| compound | system | theory | remark | result |
|---|---|---|---|---|
| reaction Ni(CH2CHCH2)2* → Ni(CH2CHCH2)(CH2CHCH)* + H* on Ni-terminated δ-Ni2Si(100) (axes b < a < c) precovered with 2.9 CH2CHCH2 per nm² | simulation cell of 1.05 nm² in the surface plane | harmonic transition-state theory on RPBE//rev-vdW-DF2 | the layer rearranges into a higher form than its reference, and a lower one may exist; may be too fast, as any rise to the separated fragments isn't counted; the reactant is unbound in this method, so this means little | log₁₀ of the forward rate constant k_f (s⁻¹) at 200 °C 2.2; log₁₀ of the forward rate constant k_f (s⁻¹) at 300 °C 3.9; log₁₀ of the forward rate constant k_f (s⁻¹) at 400 °C 5.1 |
| the reaction Ti(CH3CH(CH2)O)* → Ti* + CH3CH(CH2)O* on Si/Ti-terminated Ti5Si3(0001) | - | harmonic transition-state theory on rev-vdW-DF2 | this method missed its lab check on barriers; the barrier may be too low, as DFT didn't follow the whole path | log₁₀ of the forward rate constant k_f (s⁻¹) at 200 °C -1.5; log₁₀ of the forward rate constant k_f (s⁻¹) at 300 °C 1.0; log₁₀ of the forward rate constant k_f (s⁻¹) at 400 °C 2.7 |
| bond scission of adsorbed AlF2 that gives AlF* and F* on rhodium (100) | - | harmonic transition-state theory on r2SCAN+rVV10//rev-vdW-DF2 | the same calculation in rev-vdW-DF2 missed its lab check on barriers | log₁₀ of the forward rate constant k_f (s⁻¹) at 200 °C 3.5; log₁₀ of the forward rate constant k_f (s⁻¹) at 300 °C 5.1; log₁₀ of the forward rate constant k_f (s⁻¹) at 400 °C 6.2; 300 °C reverse rate constant per site at unit coverages, log10(k/s⁻¹) 9.1 |
| the reaction Mo(PF3)6* → Mo(PF3)5* + PF3* on Mo(110) precovered with 3.4 I per nm² | 1.75 nm² cell | harmonic transition-state theory on RPBE//rev-vdW-DF2 | a ligand is bound by another atom than usual; the barrier may be too high, as the path starts above the reactants' lowest state; only an estimate, as no saddle converged; the reactant is unbound in this method, so this means little | log₁₀ of the forward rate constant k_f (s⁻¹) at 200 °C 0.0; log₁₀ of the forward rate constant k_f (s⁻¹) at 300 °C 2.5; log₁₀ of the forward rate constant k_f (s⁻¹) at 400 °C 4.3 |
| reaction Ir(EtCp)(cod)* + H* → Ir(cod)* + EtCpH* on Ir(211) | EtCpH: 1-ethylcyclopentadiene, cod: 1,5-cyclooctadiene | harmonic transition-state theory on RPBE//rev-vdW-DF2 | an adsorbate's ring lies on the surface, and has nearly left its metal; the saddle is only one stage's, and another may be higher; the barrier may be far too high, as the path may not begin at the reactant's lowest pose; DFT didn't follow the whole path | log10 of the forward rate constant in s⁻¹ at 200 °C, per site at unit coverages -1.7; log10 of the forward rate constant in s⁻¹ at 300 °C, per site at unit coverages 0.9; log10 of the forward rate constant in s⁻¹ at 400 °C, per site at unit coverages 2.8 |
| I transfer from adsorbed MoOI2 to the Mo/Si-terminated tetragonal MoSi2(110) surface to give MoOI* and I* | - | harmonic transition-state theory on rev-vdW-DF2 | this method missed its lab check on barriers; the saddle has no imaginary mode on a rigid slab | log₁₀ of the forward rate constant k_f (s⁻¹) at 200 °C 7.8; log₁₀ of the forward rate constant k_f (s⁻¹) at 300 °C 8.7; log₁₀ of the forward rate constant k_f (s⁻¹) at 400 °C 9.2; 300 °C reverse rate constant per site at unit coverages, log10(k/s⁻¹) 11.1 |
| H2O* + F* → HF* + OH* step on the (111) surface of Pt | - | harmonic transition-state theory on rev-vdW-DF2 | this method missed its lab check on barriers; a lower minimum lies just before the saddle; the saddle is mainly another motion than the bond's breaking | log10 of the forward rate constant in s⁻¹ at 200 °C, per site at unit coverages 12.7; log10 of the forward rate constant in s⁻¹ at 300 °C, per site at unit coverages 12.4; log10 of the forward rate constant in s⁻¹ at 400 °C, per site at unit coverages 12.2 |
| CF2C(OH)CHC(CF3)OH* → CF3C(O)CHC(CF2)OH* + H*, Al/Cu-terminated η2-CuAl(001), axes b < c < a | - | harmonic transition-state theory on r2SCAN+rVV10//rev-vdW-DF2 | the same calculation in rev-vdW-DF2 missed its lab check on barriers | log₁₀ of the forward rate constant k_f (s⁻¹) at 200 °C 7.3; log₁₀ of the forward rate constant k_f (s⁻¹) at 300 °C 8.3; log₁₀ of the forward rate constant k_f (s⁻¹) at 400 °C 9.1; 300 °C reverse rate constant per site at unit coverages, log10(k/s⁻¹) 2.8; base-10 logarithm of the reactive sticking coefficient at 300 °C 0.0 |
| reaction Si2H6* → 2 SiH3* on Si-terminated IrSi(011) (axes b < a < c) precovered with 7.6 Si per nm² | simulation cell of 1.57 nm² in the surface plane | harmonic transition-state theory on RPBE//rev-vdW-DF2 | the reactant is unbound in this method, so this means little | log₁₀ of the forward rate constant k_f (s⁻¹) at 200 °C 4.0; log₁₀ of the forward rate constant k_f (s⁻¹) at 300 °C 5.3; log₁₀ of the forward rate constant k_f (s⁻¹) at 400 °C 6.3 |
| reaction Ni(acac)2* → Ni(CH3C(O)CHC(CH2)O)(acac)* + H* on Ni/Si-terminated NiSi(111) precovered with 3.9 I per nm² | 1.54 nm² cell, acac: acetylacetonate | harmonic transition-state theory on optB88-vdW//rev-vdW-DF2 | the same calculation in rev-vdW-DF2 missed its lab check on clean surfaces' barriers; may be too fast, as any rise to the separated fragments isn't counted | log₁₀ of the forward rate constant k_f (s⁻¹) at 200 °C -1.6; log₁₀ of the forward rate constant k_f (s⁻¹) at 300 °C 1.1; log₁₀ of the forward rate constant k_f (s⁻¹) at 400 °C 3.0; log10 of the reactive sticking probability at 300 °C, assuming no blocking by the layer -1.2 |
| the reaction Ni(EtCp)2* + H* → Ni(EtCp)* + EtCpH* on Al-terminated NiAl(100) | EtCpH: 1-ethylcyclopentadiene | harmonic transition-state theory on RPBE//rev-vdW-DF2 | the path may rise further; only an estimate, as no saddle converged | log10 of the forward rate constant in s⁻¹ at 200 °C, per site at unit coverages 2.2; log10 of the forward rate constant in s⁻¹ at 300 °C, per site at unit coverages 4.2; log10 of the forward rate constant in s⁻¹ at 400 °C, per site at unit coverages 5.7; 300 °C reverse rate constant per site at unit coverages, log10(k/s⁻¹) -20.2 |
| Nb(CH3)3Cl2* scission to Nb(CH3)3Cl* + Cl* on Si-terminated NbSi2 (10-12) precovered by 7.8 Cl nm⁻² | simulation cell of 1.53 nm² in the surface plane | harmonic transition-state theory on rev-vdW-DF2 | this method missed its lab check on clean surfaces' barriers; the surface itself rearranges; an adsorbed state may be short-lived; the layer has a lower arrangement that the search missed; the layer rearranges into a higher form than its reference, and a lower one may exist; may be too fast, as any rise to the separated fragments isn't counted | log₁₀ of the forward rate constant k_f (s⁻¹) at 200 °C -26.5; log₁₀ of the forward rate constant k_f (s⁻¹) at 300 °C -20.4; log₁₀ of the forward rate constant k_f (s⁻¹) at 400 °C -16.0 |
| Ta(CH3OH)(CH3O)3(NH2)* → Ta(CH3O)3(NH2)* + CH3OH* on TaN(10-11) (ε phase, N-term.) | - | harmonic transition-state theory on optB88-vdW//rev-vdW-DF2 | the same calculation in rev-vdW-DF2 missed its lab check on barriers | log₁₀ of the forward rate constant k_f (s⁻¹) at 200 °C 9.3; log₁₀ of the forward rate constant k_f (s⁻¹) at 300 °C 10.1; log₁₀ of the forward rate constant k_f (s⁻¹) at 400 °C 10.6; 300 °C reverse rate constant per site at unit coverages, log10(k/s⁻¹) 1.0 |
| elementary step MoNBr2* + H* → MoNBr* + HBr* on β-Mo2N(001) with mixed Mo/N termination | - | harmonic transition-state theory on rev-vdW-DF2 | this method missed its lab check on barriers; no saddle, and the path may rise further | log10 of the forward rate constant in s⁻¹ at 200 °C, per site at unit coverages -11.9; log10 of the forward rate constant in s⁻¹ at 300 °C, per site at unit coverages -7.3; log10 of the forward rate constant in s⁻¹ at 400 °C, per site at unit coverages -4.2; 300 °C reverse rate constant per site at unit coverages, log10(k/s⁻¹) 7.5 |
| reaction Ru(CH3)Cp(CO)2* → Ru(cyclo[CCHCHCHCH])(CH3)(CO)2* + H* on Ru(0001) precovered with 7.5 NH per nm² | simulation cell of 1.59 nm² in the surface plane | harmonic transition-state theory on r2SCAN+rVV10//rev-vdW-DF2 | the same calculation in rev-vdW-DF2 missed its lab check on clean surfaces' barriers; the layer has a lower arrangement that the search missed; may be too fast, as any rise to the separated fragments isn't counted | log₁₀ of the forward rate constant k_f (s⁻¹) at 200 °C 10.1; log₁₀ of the forward rate constant k_f (s⁻¹) at 300 °C 10.5; log₁₀ of the forward rate constant k_f (s⁻¹) at 400 °C 10.7; log10 of the reactive sticking probability at 300 °C, assuming no blocking by the layer 0.0 |
| CH2CCHC* dissociation to CH2CCC* + H* on the CoSi2(110) surface exposing both Co and Si | - | harmonic transition-state theory on RPBE//rev-vdW-DF2 | - | log₁₀ of the forward rate constant k_f (s⁻¹) at 200 °C 2.8; log₁₀ of the forward rate constant k_f (s⁻¹) at 300 °C 4.7; log₁₀ of the forward rate constant k_f (s⁻¹) at 400 °C 6.0; 300 °C reverse rate constant per site at unit coverages, log10(k/s⁻¹) 8.3 |